With LAK on r²SCAN geometries, we obtain for an O atom (bonded to 1 In and 3 Zn; 1.75 Å from the defect) at an O vacancy (charge +2; the missing O was bonded to 2 In and 2 Zn; nearest metals Zn at 1.8 Å, In at 2.6 Å, Zn at 2.6 Å, In at 2.7 Å and In at 3.4 Å) in In-Ga-Zn oxide (amorphous, 2:1:3 metal atomic ratio) (remark: such values missed their lab check; a learned potential made the glass; includes a lasting rearrangement of the glass; the sign means little, as η is near 1) a ¹⁷O quadrupole coupling C_Q (eQV_zz/h) of -2.73 MHz.
Calculations on a free-standing wire, 0.99 nm across and running along [010], of orthorhombic PdSi (palladium monosilicide) [Pnma] (18 atoms per unit cell, composition Pd$_{9}$Si$_{9}$) with PBEsol on rescaled r²SCAN geometries (remark: this method missed its lab check on elements' work functions) yield a work function Φ of 4.63 eV.
Calculations on an O atom (bonded to 3 In and 1 Ga; 3.21 Å from the defect) at an O vacancy holding one H (charge -1; as H on metal; the missing O was bonded to 1 In and 2 Zn; nearest metals Zn at 1.8 Å, In at 1.9 Å, Zn at 1.9 Å, In at 3.1 Å and Ga at 3.5 Å) in amorphous In-Ga-Zn oxide (In:Ga:Zn = 3:1:2) with LAK on r²SCAN geometries (remark: such values missed their lab check; a learned potential made the glass; it may ionize in a larger cell; metals trap two of the electrons, and in HSE06 such forms are almost never as stable as charge +1) yield a ¹⁷O quadrupole coupling C_Q (eQV_zz/h) of -2.65 MHz.
Calculations on a complex of substitutional magnesium on the aluminum site and substitutional zinc on the aluminum site in wurtzite aluminum nitride (charge 0, spin 1, about Cs symmetry, nucleus: N with 3 Al at 1.86 to 1.89 Å and 1 Zn at 1.93 Å, 3.18 Å from the atom with the most spin, mean of 2 alike) with hybrid DFT (HSE06) yield a ¹⁴N A-tensor eigenvalue of smallest magnitude of 0.82 MHz, a ¹⁴N principal hyperfine coupling constant (middle by magnitude) of -1.38 MHz, a largest-magnitude principal value of the ¹⁴N hyperfine tensor of 7.46 MHz and a core-polarization contribution to the ¹⁴N isotropic hyperfine coupling constant of -3.59 MHz.